Simulation summary

Formula & Space group & System & Theory & Remark & Result \\
\hline
ZrMo3B2C2(001) & Amm2, orthorhombic & - & r2SCAN & - & adsorption energy E_ads of O at the r2SCAN level 0.01 eV; adsorption energy E_ads of N at the r2SCAN level -0.72 eV; E_ads(N) − E_ads(O) (r2SCAN) -0.735 eV \\
Ti7TaC8 & Fm-3m & (100) surface & r2SCAN & - & adsorption energy E_ads of O at the r2SCAN level 0.035 eV \\
Ta4AlC3 MAX phase(10-10) & - & - & r2SCAN & - & adsorption energy E_ads of O at the r2SCAN level -2.263 eV \\
Tb2Ir2Ge(11-1) & C2/c, monoclinic & - & r2SCAN & - & adsorption energy E_ads of O at the r2SCAN level -2.49 eV; adsorption energy E_ads of C at the r2SCAN level 2.00 eV; E_ads(C) − E_ads(O) (r2SCAN) 4.483 eV \\
RuIr2Si2(01-11) & P-3m1, trigonal & - & r2SCAN & - & adsorption energy E_ads of O at the r2SCAN level 0.27 eV; CO adsorption energy using the regularized-restored SCAN (r²SCAN) functional -2.15 eV; r2SCAN adsorption energy of O relative to that of CO 2.42 eV \\
Dy6Mn23(100) & Fm-3m, cubic & - & r2SCAN & - & adsorption energy E_ads of O at the r2SCAN level -3.42 eV; adsorption energy E_ads of C at the r2SCAN level 0.70 eV; E_ads(C) − E_ads(O) (r2SCAN) 4.12 eV \\
HfMn(111) & Fd-3m, cubic & - & r2SCAN & - & adsorption energy E_ads of O at the r2SCAN level -3.64 eV; adsorption energy E_ads of N at the r2SCAN level -3.01 eV; E_ads(N) − E_ads(O) (r2SCAN) 0.63 eV \\
DyFe4Al8(100) & I4/mmm, tetragonal & - & r2SCAN & - & adsorption energy E_ads of O at the r2SCAN level -2.06 eV; adsorption energy E_ads of N at the r2SCAN level -1.80 eV; E_ads(N) − E_ads(O) (r2SCAN) 0.261 eV \\
ZrGe2(021) & Cmcm, orthorhombic & - & r2SCAN & - & adsorption energy E_ads of O at the r2SCAN level -1.007 eV \\
lautite (CuAsS) & - & (100) slab & r2SCAN & - & adsorption energy E_ads of O at the r2SCAN level 1.598 eV; OOH adsorption energy using the regularized-restored SCAN (r²SCAN) functional 4.18 eV; r2SCAN adsorption energy of O relative to that of OOH -2.58 eV \\
B20 MnSi(100) & P213, cubic & - & r2SCAN & - & adsorption energy E_ads of O at the r2SCAN level -0.82 eV; adsorption energy E_ads of C at the r2SCAN level 2.13 eV; E_ads(C) − E_ads(O) (r2SCAN) 2.95 eV \\
TaB & Cmcm & - & r2SCAN & - & adsorption energy E_ads of O at the r2SCAN level -2.446 eV \\
ScNi2Al & Fm-3m & (110) surface & r2SCAN & - & adsorption energy E_ads of O at the r2SCAN level -1.96 eV; adsorption energy E_ads of C at the r2SCAN level 1.41 eV; E_ads(C) − E_ads(O) (r2SCAN) 3.37 eV \\
TiW3B4 & Pmm2, orthorhombic & slab: large & r2SCAN & −1.55 eV on another face & adsorption energy E_ads of O at the r2SCAN level -0.663 eV \\
YScZr8N10(310) & P4/m, tetragonal & - & r2SCAN & - & adsorption energy E_ads of O at the r2SCAN level -1.583 eV \\
Mo2N(001) & I41/amd, tetragonal & - & r2SCAN & - & adsorption energy E_ads of O at the r2SCAN level -0.70 eV; adsorption energy E_ads of C at the r2SCAN level 1.18 eV; E_ads(C) − E_ads(O) (r2SCAN) 1.88 eV \\